PBE0-D3(BJ)/SMD//B3LYP-D4 with no outer waters gives the aqueous conversion of [Hf(C6H4O2)2(OH)(H2O)2]⁻ (pentagonal bipyramidal, singlet, ligand bound by 4 phenolic O) to [Hf(C6H4O2)2(OH)(H2O)]⁻ (octahedral, singlet, ligand bound by 4 phenolic O) (balanced by liquid water; ligand, in any protonation state: catecholate) (remark: not checked against measurements) a ΔG⦵ at 25 °C of -6.1 kJ mol⁻¹.